Relaxed structures from a DFT study of the reaction O-H* + Al(NMe2)3 → O-Al(NMe2)2* + HNMe2 (first ligand exchange) on α-cristobalite SiO2(101) with 4.9 single silanols per nm²

They can include metastable forms, forms that only their symmetry keeps from distorting, and reference structures, such as a clean host or a free molecule. Many lattices were held, and may come from another functional. Learned potentials proposed many of the starting structures, and made any amorphous part.

A slab (1 Al, 4 C, 27 H, 2 N, 64 O and 32 Si atoms), relaxed in r2SCAN+rVV10 with the first 40 atoms held:
130
Lattice="12.8567 0 0 -2.0524 12.6918 0 0 0 27.5" pbc="T T F"
H 7.08 2.814 6
H 3.353 5.987 6
H -0.375 9.16 6
H 8.755 12.333 6
H 1.73 0.184 6.474
H 10.859 3.357 6.474
H 7.132 6.53 6.474
H 3.405 9.703 6.474
O 5.86 1.102 7.332
O 2.133 4.275 7.332
O 11.262 7.448 7.332
O 7.535 10.621 7.332
Si 6.589 2.542 7.355
Si 2.862 5.715 7.355
Si -0.866 8.888 7.355
Si 8.264 12.061 7.355
Si 2.254 0.295 7.843
O 9.267 0.518 7.773
Si 11.383 3.467 7.843
O 5.539 3.691 7.773
Si 7.656 6.64 7.843
O 1.812 6.864 7.773
Si 3.929 9.813 7.843
O 10.941 10.037 7.773
O 0 2.816 7.898
O 9.129 5.989 7.898
O 5.402 9.162 7.898
O 1.675 12.335 7.898
Si 5.232 0.017 8.345
O 2.383 1.84 8.29
Si 1.505 3.19 8.345
O 11.512 5.013 8.29
Si 10.634 6.363 8.345
O 7.785 8.186 8.29
Si 6.907 9.536 8.345
O 4.058 11.358 8.29
O 7.806 2.577 8.414
O 4.078 5.75 8.414
O 0.351 8.923 8.414
O 9.481 12.096 8.414
Si 1.644 8.061 8.844
Si 9.107 1.721 8.853
O 10.409 2.674 8.866
Si 5.378 4.898 8.865
O 6.686 5.845 8.862
O 2.952 9.014 8.868
Si 10.781 11.237 8.85
O -0.774 12.194 8.864
O 5.256 0.668 9.821
O 1.547 3.811 9.836
O 10.647 7.006 9.824
O 6.955 10.146 9.836
O 1.386 7.43 10.306
O 10.579 10.655 10.34
O 8.926 1.149 10.361
O 5.184 4.407 10.394
Si 4.547 0.412 11.244
O 0.064 2.161 11.236
O 9.206 5.335 11.242
O 1.721 11.687 11.182
Si 0.88 3.562 11.281
Si 9.986 6.756 11.27
O 5.486 8.471 11.253
Si 6.298 9.867 11.276
O 3.575 1.635 11.61
O -0.132 4.779 11.605
O 8.967 7.958 11.623
O 5.274 11.098 11.571
Si 1.897 7.657 11.82
Si 9.406 1.371 11.894
Si 5.629 4.599 11.947
Si 11.079 10.864 11.867
O 3.361 7.013 12.007
O 2.065 9.229 12.125
O -0.314 10.227 12.08
O 10.871 0.767 12.171
O 7.108 3.986 12.162
O -1.652 12.432 12.233
O 9.463 2.927 12.295
Si 1.239 10.611 12.316
O 5.738 0.402 12.364
Si 12.434 1.117 12.382
O 2.007 3.544 12.442
Si 8.659 4.328 12.396
O 5.716 6.144 12.438
O 11.153 6.758 12.388
Si 4.844 7.514 12.411
O 7.427 9.902 12.431
Si 5.031 12.271 12.631
Si -0.385 5.899 12.749
O 8.344 0.548 12.829
Si 3.356 2.717 12.812
O 0.872 6.918 12.833
Si 8.786 9.076 12.792
O 10.018 10.119 12.827
O 4.6 3.753 12.86
O 1.58 11.211 13.747
O -0.167 1.779 13.85
O 4.912 8.357 13.792
O 8.875 5.018 13.855
H 5.061 10.588 14.145
O 4.646 11.471 14.073
H 0.743 1.717 14.179
O 3.09 1.987 14.222
H 9.787 5.082 14.173
O -0.72 5.179 14.171
H -0.366 4.292 14.311
H 8.359 7.49 14.303
O 8.678 8.397 14.252
H 4.151 8.72 14.346
H 3.733 1.321 14.622
Al 2.887 11.337 14.86
H 1.385 8.821 14.975
H 6.568 1.198 15.287
N 3.228 9.666 15.57
N 4.726 0.254 15.709
H 2.476 7.695 15.797
C 2.118 8.734 15.78
C 5.826 1.133 16.088
H 5.457 2.151 16.272
H 0.818 12.275 16.465
H 5.004 10.283 16.552
H 4.625 8.567 16.734
H 1.599 8.912 16.735
C 4.181 9.57 16.678
C 3.707 0.226 16.762
H 3.299 1.231 16.939
H 6.345 0.803 17.002
H 3.71 9.777 17.651
H 2.048 12.548 17.722

A slab (1 Al, 4 C, 27 H, 2 N, 64 O and 32 Si atoms), relaxed in r2SCAN+rVV10 with the first 40 atoms held:
130
Lattice="12.8567 0 0 -2.0524 12.6918 0 0 0 27.5" pbc="T T F"
H 7.08 2.814 6
H 3.353 5.987 6
H -0.375 9.16 6
H 8.755 12.333 6
H 1.73 0.184 6.474
H 10.859 3.357 6.474
H 7.132 6.53 6.474
H 3.405 9.703 6.474
O 5.86 1.102 7.332
O 2.133 4.275 7.332
O 11.262 7.448 7.332
O 7.535 10.621 7.332
Si 6.589 2.542 7.355
Si 2.862 5.715 7.355
Si -0.866 8.888 7.355
Si 8.264 12.061 7.355
Si 2.254 0.294 7.843
O 9.266 0.518 7.774
Si 11.383 3.467 7.843
O 5.539 3.691 7.774
Si 7.656 6.64 7.843
O 1.812 6.864 7.774
Si 3.929 9.813 7.843
O 10.942 10.037 7.774
O 0 2.816 7.898
O 9.129 5.989 7.898
O 5.402 9.162 7.898
O 1.675 12.335 7.898
Si 5.232 0.017 8.345
O 2.383 1.84 8.29
Si 1.505 3.19 8.345
O 11.512 5.013 8.29
Si 10.634 6.363 8.345
O 7.785 8.186 8.29
Si 6.907 9.536 8.345
O 4.058 11.358 8.29
O 7.806 2.577 8.414
O 4.078 5.75 8.414
O 0.351 8.923 8.414
O 9.48 12.096 8.414
Si 9.108 1.72 8.854
O 10.407 2.677 8.867
Si 5.378 4.893 8.856
O 6.68 5.85 8.864
Si 1.651 8.064 8.852
O 2.954 9.022 8.866
Si 10.782 11.237 8.855
O -0.776 12.196 8.865
O 5.231 0.679 9.815
O 1.517 3.839 9.82
O 10.648 7.006 9.824
O 6.916 10.19 9.823
O 1.463 7.46 10.337
O 10.597 10.646 10.347
O 8.937 1.143 10.361
O 5.195 4.328 10.359
Si 4.508 0.483 11.243
O 5.44 8.541 11.238
O 1.677 11.76 11.237
O 0.029 2.222 11.258
Si 0.837 3.63 11.263
O 9.153 5.382 11.252
Si 9.961 6.788 11.262
Si 6.244 9.943 11.262
O 3.539 1.719 11.575
O -0.172 4.859 11.568
O 8.955 8.014 11.579
O 5.219 11.156 11.605
Si 9.404 1.389 11.896
Si 5.638 4.556 11.903
Si 1.918 7.731 11.869
Si 11.07 10.887 11.882
O 10.861 0.791 12.215
O 7.108 3.946 12.182
O 3.383 7.117 12.162
O 2.05 9.307 12.159
O -0.326 10.275 12.164
O -1.679 12.463 12.203
O 5.712 0.505 12.347
O 9.484 2.956 12.254
O 5.767 6.128 12.261
Si 12.428 1.155 12.399
O 1.982 3.664 12.399
Si 8.655 4.336 12.392
O 11.11 6.807 12.403
Si 4.929 7.501 12.385
O 7.396 9.983 12.396
Si 1.227 10.685 12.387
Si -0.405 5.962 12.734
Si 8.73 9.126 12.739
Si 4.981 12.345 12.655
O 8.32 0.598 12.831
Si 3.298 2.792 12.79
O 0.849 6.98 12.829
O 9.993 10.128 12.831
O 4.579 3.794 12.851
O 5.17 8.207 13.837
O 1.582 11.294 13.811
O -0.127 1.788 13.866
O 8.908 5 13.859
H 0.806 1.771 14.143
O -0.744 5.229 14.149
O 4.538 11.643 14.122
O 2.97 2.07 14.177
H 9.824 4.968 14.173
H 6.077 8.158 14.174
O 8.374 8.398 14.153
H 8.786 7.545 14.336
H -0.28 4.409 14.354
H 4.909 10.775 14.358
H 3.678 1.455 14.68
H 6.306 1.683 14.653
Al 2.78 11.67 14.99
H 1.828 8.941 15.226
N 4.669 0.721 15.591
C 5.793 1.659 15.618
H 5.432 2.677 15.813
H 3.199 8.244 16.101
C 2.446 9.047 16.122
N 3.062 10.357 16.168
H 6.532 1.412 16.395
H 3.071 0.109 16.835
C 3.914 0.806 16.85
H 3.511 1.818 16.983
H 1.8 8.867 16.997
H 4.682 9.791 17.416
C 3.873 10.538 17.352
H 4.342 11.529 17.358
H 4.535 0.569 17.726
H 3.284 10.448 18.28

A slab (1 Al, 4 C, 27 H, 2 N, 64 O and 32 Si atoms), relaxed in r2SCAN+rVV10 with the first 40 atoms held:
130
Lattice="12.8567 0 0 -2.0524 12.6918 0 0 0 27.5" pbc="T T F"
H 7.08 2.814 6
H 3.353 5.987 6
H -0.375 9.16 6
H 8.755 12.333 6
H 1.73 0.184 6.474
H 10.859 3.357 6.474
H 7.132 6.53 6.474
H 3.405 9.703 6.474
O 5.86 1.102 7.332
O 2.133 4.275 7.332
O 11.262 7.448 7.332
O 7.535 10.621 7.332
Si 6.589 2.542 7.355
Si 2.862 5.715 7.355
Si -0.866 8.888 7.355
Si 8.264 12.061 7.355
Si 2.254 0.294 7.843
O 9.266 0.518 7.774
Si 11.383 3.467 7.843
O 5.539 3.691 7.774
Si 7.656 6.64 7.843
O 1.812 6.864 7.774
Si 3.929 9.813 7.843
O 10.942 10.037 7.774
O 0 2.816 7.898
O 9.129 5.989 7.898
O 5.402 9.162 7.898
O 1.675 12.335 7.898
Si 5.232 0.017 8.345
O 2.383 1.84 8.29
Si 1.505 3.19 8.345
O 11.512 5.013 8.29
Si 10.634 6.363 8.345
O 7.785 8.186 8.29
Si 6.907 9.536 8.345
O 4.058 11.358 8.29
O 7.806 2.577 8.414
O 4.078 5.75 8.414
O 0.351 8.923 8.414
O 9.48 12.096 8.414
Si 9.107 1.721 8.85
O 10.409 2.678 8.866
Si 5.377 4.888 8.853
O 6.679 5.847 8.868
Si 1.652 8.068 8.861
O 2.957 9.02 8.866
Si 10.776 11.238 8.85
O -0.773 12.189 8.868
O 5.272 0.656 9.822
O 1.538 3.834 9.823
O 10.667 7 9.825
O 6.895 10.171 9.832
O 8.93 1.149 10.349
O 5.183 4.276 10.338
O 10.527 10.671 10.341
O 1.472 7.536 10.381
O 0.101 2.146 11.227
O 9.176 5.345 11.219
O 1.774 11.659 11.22
Si 4.603 0.389 11.259
Si 0.873 3.57 11.263
Si 9.983 6.75 11.258
O 5.481 8.515 11.297
Si 6.259 9.938 11.297
O 3.558 1.585 11.573
O -0.151 4.772 11.604
O 8.974 7.963 11.59
O 5.251 11.139 11.676
Si 9.412 1.372 11.878
Si 5.653 4.487 11.874
Si 1.924 7.726 11.93
Si 11.053 10.852 11.861
O -0.331 10.219 11.994
O 10.881 0.757 12.134
O 7.132 3.892 12.134
O 5.755 6.055 12.218
O 3.395 7.115 12.186
O 9.535 2.941 12.25
O -1.664 12.413 12.266
O 5.756 0.437 12.389
Si 12.432 1.112 12.369
O 2.03 3.584 12.395
Si 8.673 4.301 12.361
O 11.134 6.746 12.395
Si 4.958 7.447 12.405
O 2.015 9.279 12.382
O 7.452 9.962 12.39
Si 1.179 10.665 12.362
Si 3.342 2.693 12.734
Si -0.392 5.894 12.749
Si 8.754 9.079 12.746
O 8.357 0.612 12.828
O 4.614 3.691 12.832
O 0.866 6.906 12.848
O 10.037 10.061 12.845
Si 5.04 12.29 12.8
O -0.187 1.808 13.828
O 8.89 4.997 13.824
O 1.263 11.48 13.762
O 5.215 8.023 13.898
H 3.208 0.977 14.143
H 0.73 1.786 14.142
O 3.011 1.927 14.137
H 6.135 8.19 14.149
H 9.8 4.968 14.156
O -0.734 5.162 14.166
O 8.407 8.338 14.157
H -0.402 4.263 14.284
H 8.703 7.425 14.256
O 4.8 11.682 14.261
H 1.724 11.096 14.583
H 6.95 1.806 14.703
H 3.698 9.22 15.09
H 5.693 2.87 15.35
H 2.017 8.79 15.445
C 6.432 2.102 15.618
Al 3.752 12.042 15.551
C 2.892 9.345 15.814
N 2.562 10.761 15.992
N 5.794 0.961 16.262
H 7.174 2.565 16.285
H 0.602 10.337 16.632
H 3.202 8.881 16.76
C 1.468 10.936 16.943
H 1.15 11.98 16.983
H 4.312 2.056 17.306
C 5.14 1.356 17.495
H 4.742 0.491 18.029
H 1.744 10.616 17.957
H 5.849 1.86 18.167
